Simulation summary

intermetallic RuCoAl2 (space group P2_1) by DFT (PBE) (remark: doubtful: it includes the strain energy of another functional's geometry) => energy of formation -0.42 eV per atom
NbN (niobium(III) nitride), (10-10)-cut slab, approx. thickness 10 Å, Mo instead of the outermost Nb by DFT (r2SCAN) => density of states within about 0.2 eV of the Fermi level 0.245 states/eV per atom, spin polarisation near the Fermi level 18.51 %, largest spin moment on one atom 1.176 μB
rock-salt hafnium(III) nitride(001) surface, thickness t = 4.5 Å by DFT (PBEsol) (remark: doubtful: it includes the strain energy of another functional's geometry) => surface energy 1.93 J/m²
B3P2N (space group Cmc2_1) by GFN1-xTB (tight binding) => Vickers hardness (empirical estimate) 27.48 GPa, longitudinal speed of sound in a polycrystal 12.12 km/s, transverse speed of sound in a polycrystal 7.651 km/s, elastic Debye temperature 1177 K